DFT results

## La4CoZn2 [P21/m]
r2SCAN results
resistivity times mean free path along worst axis: 35.2 ×10⁻¹⁶ Ω m²

## tetragonal Ba₃Tc₂O₇ [I4/mmm, No. 139]
r2SCAN shifted to the HSE06 gap results
onset of direct absorption at 1 per μm: 3.21 eV
calculated onset above band gap: 0.34 eV
onset of direct absorption at 10 per μm: 3.31 eV
direct absorption at 589 nm: 0.00 per μm
efficiency of an ideal solar cell 0.5 μm thick by direct absorption: 2.6 %

## tetragonal CaCrIn₅ [P4/mmm, No. 123]
r2SCAN results
nearest neighbours (Cr–In): 2.84 Å
nearest neighbours (In–In): 3.08 Å
nearest neighbours (Ca–In): 3.27 Å

## monoclinic RaY₂Si₃O₁₀ [P2₁/m, No. 11]
r2SCAN results
electrons per atom (filled shells, Y 4d): 1.1
band centre from the valence band top (filled shells, Y 4d): -2.78 eV
electrons per atom (filled shells, Si 3p): 0.9
band centre from the valence band top (filled shells, Si 3p): -3.99 eV
electrons per atom (filled shells, O 2p): 5.1
band centre from the valence band top (filled shells, O 2p): -2.28 eV

## trigonal LiGaZrCl₆ [P3̄1c, No. 163]
r2SCAN+rVV10 results
mean electron mass: 1.50 m_e

## orthorhombic Sc₃Rh₄Si₄ [Immm, No. 71]
r2SCAN results
energy of formation: -1.09 eV/atom

## hexagonal HfRh₆SiP₃ [P6̄, No. 174]
r2SCAN results
calculated band gap with spin-orbit coupling: 0.00 eV

## C2H8N6NiS2 [P21/c]
r2SCAN+rVV10 results
electrons per atom (filled shells, Ni 3d): 8.7
band centre from the valence band top (filled shells, Ni 3d): -1.26 eV
electrons per atom (filled shells, C 2p): 1.9
band centre from the valence band top (filled shells, C 2p): -6.26 eV
electrons per atom (filled shells, N 2p): 3.8
band centre from the valence band top (filled shells, N 2p): -6.07 eV